Computed values

α-quartz O$_{2}$Si [P3$_{2}$21, no. 154], pair made of tin on the silicon site and a native oxygen interstitial (Sn$_\text{Si}$–O$_\text{i}$), charge -2, C1 symmetry, atom: the defect's O, with 2 Si and 1 Sn as neighbours
functional: HSE06 at r²SCAN's lattice
largest wavenumber from the one-atom partial Hessian (rest of the lattice frozen): 696 cm^-1

monoclinic HfO2 [P21/c], interstitial N next to interstitial N, charge -2, at a 3-fold site of O, C1 symmetry, atom: one of the defect's two N, with 1 N and 3 Hf as neighbours
functional: r2SCAN meta-GGA
largest wavenumber from the one-atom partial Hessian (rest of the lattice frozen): 1142 cm^-1
Einstein wavenumber along the intermediate principal axis (all other atoms fixed): 678 cm^-1
lowest principal Einstein frequency of the atom with the rest of the lattice held fixed: 494 cm^-1

diamond cubic Si [Fd-3m], C on Si's site, charge 0, Td symmetry, atom: the defect's C, with 4 Si as neighbours
functional: r2SCAN meta-GGA
largest wavenumber from the one-atom partial Hessian (rest of the lattice frozen): 553 cm^-1
Einstein wavenumber along the intermediate principal axis (all other atoms fixed): 552 cm^-1
lowest principal Einstein frequency of the atom with the rest of the lattice held fixed: 547 cm^-1